SiO$_{2}$(101) (α-cristobalite, 4.9 single silanols/nm²), reaction O-Hf(OiPr)3* → O-HfH(OiPr)2* + Me2C=O (β-hydride elimination; following O-H* + Hf(OiPr)4 → O-Hf(OiPr)3* + iPrOH; the grafted Hf is bonded to one O and one OH of the surface), slab area 1.63 nm² per cell
functional: transition-state theory on RPBE//r²SCAN+rVV10
remark: not checked against measurements; the products lie above the transition state
log10 of the rate constant of crossing the barrier in s⁻¹ (100 °C): -9.4
log10 of the rate constant of crossing the barrier in s⁻¹ (200 °C): -4.6
log10 of the rate constant of crossing the barrier in s⁻¹ (300 °C): -1.5
log10 of the rate constant of crossing the barrier in s⁻¹ (400 °C): 0.7